First-principles data

bare W(110), surface W atom (bonded to 10 W, and to N of the adsorbate; 0.1 Å above the adsorbate-free surface's top heavy atom) beside intact adsorbed pyrrole, coverage 0.88 per nm² / PBEsol ΔSCF on r2SCAN+rVV10 geometries (remark: its lab check passed, but had no case like this) / core-level W 4f7/2 binding energy (from the Fermi level, calibrated to one measured line) 31.43 eV / core-level W 4f7/2 binding-energy shift (relative to the substrate's own line) 0.04 eV